Calculations on an ordered alloy with B on 1 of 16 Si sites in Si in Fd-3m (neutral Si15B cell of symmetry F-43m, in tension along [111], other stresses relaxed) with r²SCAN yield a shortest Si-B distance (among the unstrained crystal's neighbours, at the highest stress) of 2.06 Å, a longest Si-B distance (among the unstrained crystal's neighbours, at the highest stress) of 2.87 Å, a shortest Si-Si distance (among the unstrained crystal's neighbours, at the highest stress) of 2.36 Å and a longest Si-Si distance (among the unstrained crystal's neighbours, at the highest stress) of 2.68 Å.